Computed values

Calculations on the product complex of the vapor-phase ligand redistribution Nb(CH3O)5 + AlCl3 → Nb(CH3O)4Cl + Al(CH3O)Cl2 (2S+1 = 1) with ωB97X-D3(BJ) yield a distance between the Nb and O atoms whose bond is broken in the reaction of 2.16 Å, a MBO of the Nb–O bond that breaks in the reaction of 0.38, a distance between the Al and Cl atoms whose bond is broken in the reaction of 3.52 Å, a MBO of the Al–Cl bond that breaks in the reaction of 0.00, a d(Nb–Cl) for the bond formed by the reaction of 2.42 Å and a Mayer bond order for the niobium–chlorine bond established in the course of the reaction of 1.00.